1. CuAu$_4$ (space group I4/mmm, tetragonal): r2SCAN (remark: doubtful) density of states within about 0.4 eV of the Fermi level 0.250 states/eV per atom
2. BiLa$_2$Te (space group R$\bar{3}$m, rhombohedral), Se-on-Te substitution (Se$_\text{Te}$), 1 out of 7: r2SCAN density of states within about 0.4 eV of the Fermi level 0.473 states/eV per atom
3. MAX-phase GaTi$_2$N, Cd-on-Ga substitution (Cd$_\text{Ga}$), 1 out of 8: HSE06 density of states within about 0.4 eV of the Fermi level 0.317 states/eV per atom
4. Ti$_2$N (space group P$\bar{3}$m1, trigonal): HSE06 density of states within about 0.4 eV of the Fermi level 0.590 states/eV per atom
5. FeV$_3$Ti$_2$ (space group R$\bar{3}$m, rhombohedral), neutral antisite Fe on the vanadium sublattice (Fe$_\text{V}$), periodic cell with 24 atoms: SG4 density of states within about 0.4 eV of the Fermi level 0.882 states/eV per atom
6. TaW3Mo4Ru4Pt4 (space group Immm): PBEsol density of states within about 0.4 eV of the Fermi level 0.632 states/eV per atom, shear modulus (Hill average) 169.2 GPa, Young's modulus (Hill average) 429.9 GPa, highest zone-centre vibration of the computed cell 236.1 cm⁻¹, energy of mixing from WMoRuPt and TaMoRuPt in the Pmmm structure -3.543 meV/atom, Poisson's ratio (Hill average) 0.270
7. Ir$_4$NbY$_2$Si$_3$ (space group P$\bar{4}$m2, tetragonal), Al-on-Si substitution (Al$_\text{Si}$) (5-fold site), 1 out of 12: r2SCAN density of states within about 0.4 eV of the Fermi level 0.546 states/eV per atom
8. In$_2$Te (space group P$\bar{3}$m1, trigonal), neutral antisite In on the Te sublattice (In$_\text{Te}$), periodic cell with 54 atoms: PBEsol density of states within about 0.4 eV of the Fermi level 0.345 states/eV per atom
9. Nb$_3$TaAsP$_3$ (space group Cm, monoclinic): PBEsol (remark: doubtful: it relaxed to a cell whose proportions differ from the given one's by over 8%) density of states within about 0.4 eV of the Fermi level 0.239 states/eV per atom
10. Sr3InO (space group Pm-3m): HSE06 density of states within about 0.4 eV of the Fermi level 0.535 states/eV per atom
11. Y$_8$P$_3$Se$_4$S (space group R$\bar{3}$m, rhombohedral), Sc-on-Y substitution (Sc$_\text{Y}$) (next to 2 P, 1 S and 3 Se), 1 out of 16: PBEsol density of states within about 0.4 eV of the Fermi level 0.343 states/eV per atom
12. RuV$_2$ (space group P$\bar{3}$m1, trigonal), neutral vanadium vacancy (Vac$_\text{V}$) (next to 5 Ru and 9 V), periodic cell with 36 atoms: HSE03 (remark: doubtful: the average over energy may be far from the value at the Fermi level itself, and can even change the other way) density of states within about 0.4 eV of the Fermi level 0.533 states/eV per atom